Computed values

MS-PBEl gives hafnium niobium indium carbide (HfNbInC) (space group P-3m1, trigonal) a density of states N(E) averaged over approximately E<sub>F</sub> ± 0.2 eV of 0.263 states/eV per atom.

GGA-PBEsol predicts that intermetallic V<sub>3</sub>Al (space group Cmmm, orthorhombic) has a density of states N(E) averaged over approximately E<sub>F</sub> ± 0.2 eV of 1.157 states/eV per atom, an average electron speed at the Fermi level of 2.843 10⁵ m/s, a Drude plasma energy ħω_p averaged over directions of 4.863 eV and an orientation-averaged ρλ product of 7.442 10⁻¹⁶ Ω m².

r2SCAN+D3(BJ) gives intermetallic Ag<sub>4</sub>CaBi<sub>2</sub> (space group R-3m, rhombohedral) a density of states N(E) averaged over approximately E<sub>F</sub> ± 0.2 eV of 0.165 states/eV per atom.

r²SCAN gives intermetallic MgYPd<sub>2</sub> (space group Fm-3m, cubic) a density of states N(E) averaged over approximately E<sub>F</sub> ± 0.2 eV of 0.504 states/eV per atom, an average electron speed at the Fermi level of 7.140 10⁵ m/s, a Hill-averaged shear modulus G<sub>H</sub> of 23.64 GPa, a VRH Young's modulus of 65.56 GPa, an elastic stiffness c11 of 125.9 GPa and an elastic stiffness c12 of 81.61 GPa.

GGA-PBEsol predicts that Ge<sub>7</sub>C (space group Amm2, orthorhombic) (ε<sub>biax</sub> = +1.6% in the (001) plane, all other strains zero) has a density of states N(E) averaged over approximately E<sub>F</sub> ± 0.2 eV of 0.146 states/eV per atom, a strain energy per atom of 5.459 meV per atom and an average in-plane stress (tensile positive) of 2.649 GPa.

rVV10 predicts that PtPdMg<sub>2</sub>Sr<sub>2</sub>Si<sub>4</sub> (space group C222, orthorhombic) (ε<sub>biax</sub> = +2.25% in the (100) plane, all other strains zero) has a density of states N(E) averaged over approximately E<sub>F</sub> ± 0.2 eV of 0.348 states/eV per atom, a strain energy per atom of 11.09 meV per atom and an average in-plane stress (tensile positive) of 3.786 GPa.

WC predicts that molybdenum tantalum nitride (MoTaN) (space group P4/nmm, tetragonal) (lattice parameters set to ZrTaN values) has a density of states N(E) averaged over approximately E<sub>F</sub> ± 0.2 eV of 0.654 states/eV per atom.

GGA-PBEsol gives Ba<sub>4</sub>GeP (space group P4/mmm, tetragonal) a density of states N(E) averaged over approximately E<sub>F</sub> ± 0.2 eV of 0.742 states/eV per atom, a Hill-averaged shear modulus G<sub>H</sub> of 9.92 GPa, a VRH Young's modulus of 26.54 GPa, an elastic stiffness c11 of 41.07 GPa, an elastic stiffness c12 of 26.96 GPa and an elastic stiffness c13 of 13.50 GPa.

r²SCAN gives 1T-PdSe<sub>2</sub> (+0.75% [0001]/[1-100] shear strain) a density of states N(E) averaged over approximately E<sub>F</sub> ± 0.2 eV of 0.372 states/eV per atom, an average electron speed at the Fermi level of 4.993 10⁵ m/s, a strain energy per atom of 0.055 meV per atom and a τ<sub>shear</sub> of 0.082 GPa.

HSE06 predicts that Cu<sub>2</sub>GeTe<sub>3</sub> (space group Imm2, orthorhombic) (uniaxially strained by -2.25% along [001], zero transverse strain) has a density of states N(E) averaged over approximately E<sub>F</sub> ± 0.2 eV of 0.064 states/eV per atom.

EV93 predicts that intermetallic HfCuGa (space group Immm, orthorhombic) has a density of states N(E) averaged over approximately E<sub>F</sub> ± 0.2 eV of 0.619 states/eV per atom.

r2SCAN+SOC predicts that intermetallic YCuSn (space group P6<sub>3</sub>mc, hexagonal) has a density of states N(E) averaged over approximately E<sub>F</sub> ± 0.2 eV of 0.133 states/eV per atom.

vdW-DF-C09 gives Sn3Ge5 (space group P-4m2) (-1.5% biaxial strain in the (110) plane) a density of states N(E) averaged over approximately E<sub>F</sub> ± 0.2 eV of 0.051 states/eV per atom.

LDA+SOC predicts that La3AlO (space group Pm-3m) (+3.38% shear strain between [110] and [001]) has a density of states N(E) averaged over approximately E<sub>F</sub> ± 0.2 eV of 0.644 states/eV per atom.

r²SCAN predicts that Ag2CuAl (space group Pmmm) has a density of states N(E) averaged over approximately E<sub>F</sub> ± 0.2 eV of 0.263 states/eV per atom and an average electron speed at the Fermi level of 11.48 10⁵ m/s.

LDA gives intermetallic Ti<sub>2</sub>CoIn (space group F-43m, cubic) a density of states N(E) averaged over approximately E<sub>F</sub> ± 0.2 eV of 0.975 states/eV per atom, an average electron speed at the Fermi level of 1.406 10⁵ m/s, a spin polarization ratio near the Fermi energy of 82.27 % and a max. atomic spin moment m<sub>s</sub> of 1.105 μB.